DFT results

a single Ir adatom on Ir(111) under 1.5% of biaxial tension by GGA-PBEsol (remark: not checked against measurements) -> hopping diffusion barrier in the easiest direction 0.555 eV
single Au adatom on 1L-WSe2 by r2SCAN+rVV10 (remark: this method missed its lab check on barriers) -> hopping diffusion barrier in the easiest direction 0.014 eV
a single Rh adatom on one layer of pseudomorphic Rh on Cu(111) by RPBE (remark: not checked against measurements; the program warned about an electronic state; the added element's arrangement is assumed) -> hopping diffusion barrier in the easiest direction 0.134 eV
Al adatom on Ru(0001) by RPBE (remark: the same calculation in r2SCAN+rVV10 missed its lab check on barriers) -> hopping diffusion barrier in the easiest direction 0.170 eV
single Ru adatom on Mo(110) with Ir in a quarter of its top layer by r2SCAN+rVV10 (remark: not checked against measurements; the added element's arrangement is assumed) -> hopping diffusion barrier in the easiest direction 0.882 eV
single Cu adatom on TiN(111), with a full layer of O in the places of the next N, and H on one O in three by RPBE (remark: the same calculation in r2SCAN+rVV10 missed its lab check on barriers; the adatom is only metastable, as it can react with the surface; an idealized termination) -> hopping diffusion barrier in the easiest direction 0.145 eV
adsorbed Cu monomer on clean θ-TaN(0001) (Ta-terminated) by rev-vdW-DF2 (remark: the same calculation in r2SCAN+rVV10 missed its lab check on barriers) -> hopping diffusion barrier in the easiest direction 0.174 eV
isolated Cu adatom on Rh(111) covered with 0.25 ML of C by GGA-PBEsol (remark: not checked against measurements; the added element's arrangement is assumed) -> hopping diffusion barrier in the easiest direction 0.443 eV
adsorbed Cu monomer on Ti(0001) stretched biaxially by 3% by RPBE (remark: not checked against measurements) -> hopping diffusion barrier in the easiest direction 0.035 eV
isolated Mo adatom on Ta(110) under 3% biaxial compressive strain by RPBE (remark: not checked against measurements) -> hopping diffusion barrier in the easiest direction 0.559 eV
isolated W adatom on 1 ML pseudomorphic Mo/W(110) by GGA-PBEsol (remark: not checked against measurements; the added element's arrangement is assumed) -> hopping diffusion barrier in the easiest direction 0.747 eV
single Ag adatom on a pseudomorphic Ag overlayer one atomic layer thick on Pt(111) by GGA-PBEsol (remark: not checked against measurements; the added element's arrangement is assumed) -> hopping diffusion barrier in the easiest direction 0.062 eV
single iridium adatom on the clean (001) face of tetragonal W2N isostructural with β-Mo2N by r2SCAN+rVV10 (remark: this method missed its lab check on barriers; the adatom is metastable, as it's lower once it enters or rearranges the surface; the slab's magnetism may be an artefact; the surface is metastable, as it has a lower form) -> hopping diffusion barrier in the easiest direction 1.462 eV, hopping diffusion barrier in the second easiest direction 1.462 eV
Au adatom on Ag(111) by GGA-PBEsol (remark: the same calculation in r2SCAN+rVV10 missed its lab check on barriers) -> hopping diffusion barrier in the easiest direction 0.089 eV
a single Zr adatom on Co(0001) by RPBE (remark: the same calculation in r2SCAN+rVV10 missed its lab check on barriers) -> hopping diffusion barrier in the easiest direction 0.190 eV
single Rh adatom on uncoated MgO(100) by HSE06//r2SCAN+rVV10 (remark: the same calculation in r2SCAN+rVV10 missed its lab check on barriers) -> hopping diffusion barrier in the easiest direction 0.130 eV